compound & space group & theory & magnetisation [T] \\
\hline
Cl4Cs2F2Pu & #12 & r2SCAN+rVV10 & 0.18 \\